Task: estimate the r2SCAN on r2SCAN+rVV10 geometries result for the reaction Si-N + CH3OH → Si-OCH3 + H-N of one molecule with one Si-N bond in hydrogenated silicon nitride glass (SiN:H, H atomic fraction 20%) represented by Si<sub>44</sub>N<sub>62</sub>H<sub>26</sub> (for one representative 1.76 Å Si–N bond, attacked Si coordinated by 4 N, leaving N by 3 Si, at 120° and 122° to the breaking bond) (remark: not checked against measurements; the glass is a bond-switching model; other bonds change too; includes a lasting rearrangement of the glass).
Answer: ΔE(free molecule + empty glass → pre-reaction complex) 1.05 eV

Q: What does scalar-relativistic LDA give for the isolated neutral W–Pt diatomic system (lowest electronic state found, head-on collision, vs. center-of-mass energy) (remark: not checked against measurements)?
A: The internuclear separation at closest approach for E = 300 eV is 0.995 Å, the internuclear separation at closest approach for E = 1000 eV is 0.768 Å and the internuclear separation at closest approach for E = 3000 eV is 0.583 Å.

Q: What does r2SCAN+rVV10 give for an F atom (bonded to Ru of the surface) of reacted NF3 (split into FN (on Ru) and 2 × F (on Ru)) on Ru(0001) surface with a 1/4 ML p(2×2) oxygen adlayer in hcp hollow sites (surface concentration Γ = 0.99 nm⁻²) (remark: other products may be lower)?
A: The r(F_ads–Ru_surf) is 1.91 Å and the height relative to the topmost heavy atom of the surface before adsorption is 0.7 Å.

Task: estimate the r2SCAN+rVV10 result for a regular In-O bond near the interface of amorphous Al2O3 on amorphous InGaZn4O7 (2.0 Å into the amorphous InGaZn4O7 from interface 2, total charge 0, reaction: among the atoms of In-O + HF, a step that breaks In-O, Zn-F, Zn-O, Zn-O, O-H and Al-O and forms In-F, Zn-O, Zn-O, Zn-F, O-Al, Al-O and O-H) (remark: one path at one site in one model; a more direct path may be much lower; not checked against measurements).
Answer: E<sub>a</sub> (forward) 0.43 eV and E<sub>TS</sub> − E<sub>FS</sub> 0.94 eV

Task: estimate the LAK on r2SCAN geometries result for interstitial H (charge 0; as H on metal; nearest metals Zn at 1.7 Å, Zn at 2.0 Å, Ga at 3.0 Å, Ga at 3.1 Å and Ga at 3.1 Å) in amorphous GaZnO_x (Ga/Zn = 1/1) (remark: not checked against measurements; a learned potential made the glass; this form is never the stable one in HSE06).
Answer: In, Ga and H hyperfine-induced ESR width (SD of the full spectrum about its centre) 13.6 mT, residual In, Ga and H hyperfine-induced ESR width without the dominant nucleus (SD of the full spectrum about its centre) 1.7 mT and spin participation ratio (as a fraction of a cell of about 160 atoms) 0.052

Task: estimate the r2SCAN with semicore states result for an O atom (bonded to 4 In at 2.12 to 2.26 Å) in amorphous In-Ga oxide (In:Ga = 3:1) (defect-free, quenched sample 1) (remark: such values missed their lab check; a learned potential made the glass).
Answer: C_Q(¹⁷O) 0.91 MHz

Task: estimate the rev-vdW-DF2 result for the reaction of adsorbed NH<sub>3</sub> with adsorbed F to form adsorbed NH<sub>2</sub> and adsorbed HF on the Al-terminated (001) surface of θ-phase CuAl<sub>2</sub>.
Answer: length of the breaking N-H bond in the transition state 1.64 Å, forming H-F bond distance at the TS 0.99 Å, modulus of the imaginary harmonic frequency of the transition structure on a rigid slab 165 cm^-1, net atomic Bader charges summed over the adsorbate in the transition state -0.97 e and zero-point vibrational energy correction to the forward reaction barrier -0.08 eV

Task: estimate the PBEsol on r2SCAN geometries result for slip by 1/6[11-2] on (111) in Ge (Fd-3m) (in the glide set, with 10×10²⁰ free holes per cm³) (remark: not checked against measurements).
Answer: unstable stacking fault energy γ<sub>usf</sub> with relaxation only normal to the slip plane 1315 mJ/m² and GSFE at full slip (normal relaxation only) 64.6 mJ/m²

Q: What does B2GP-PLYP-D3(BJ)//ωB97X-D3(BJ) give for the gas-phase ion-pair formation e⁻ + Al(NEtMe2) → Al⁻ + NEtMe2⁺ + e⁻ (remark: not checked against measurements)?
A: The reaction threshold energy from thermochemistry at 0 K is 7.93 eV.

Q: What does DD-RSH-CAM give for In on Ba's site in tetragonal BaTiO3 (P4mm) (remark: the perfect host is probably unstable at 0 K; this method missed its lab check on levels)?
A: The 300 K emission peak width (FWHM) for capture of a VBM hole by the 0 charge state is 0.62 eV.

Task: estimate the binary-encounter-Bethe (BEB) theory on Hartree-Fock orbitals with an ωB97M-V threshold result for gaseous SnHI2 (name: hydridodiiodotin) (remark: not checked against measurements).
Answer: electron-impact TICS at 70 eV 14.5 Å², electron-impact TICS at 100 eV 13.1 Å², electron-impact TICS at 200 eV 9.37 Å², electron-impact TICS at 500 eV 5.07 Å² and electron-impact TICS at 1000 eV 2.97 Å²

Task: estimate the LAK on r2SCAN geometries result for a Ga atom (neighbours O at 1.81, 1.82, 1.85 and 1.89 Å; nearest metal Ga at 2.99 Å; 2.25 Å from the defect) at interstitial H (charge 0; as H on metal; nearest metals In at 2.0 Å, In at 2.2 Å, Ga at 2.3 Å, In at 2.5 Å and In at 3.3 Å) in amorphous In-Ga-Zn oxide (In:Ga:Zn = 4:2:3) (remark: a learned potential made the glass; the isotropic part lacks core polarization; this form is never the stable one in HSE06).
Answer: Ga-69 isotropic HFCC -42.7 MHz, ⁶⁹Ga principal hyperfine coupling (smallest in magnitude) -40.4 MHz, ⁶⁹Ga hyperfine tensor eigenvalue of second-largest magnitude -42.4 MHz and ⁶⁹Ga hyperfine coupling A<sub>zz</sub> (largest-magnitude principal value) -45.3 MHz